{"compound": "NbTa5Mo6", "space_group": "Immm", "method": "DFT (r2SCAN)", "lattice constant a [Å]": 4.547, "lattice constant b [Å]": 6.429, "lattice constant c [Å]": 13.66, "density [g/cm³]": 13.09, "mean distance to the nearest neighbour [Å]": 2.782, "shortest distance from Nb to its first shell of neighbours [Å]": 2.782}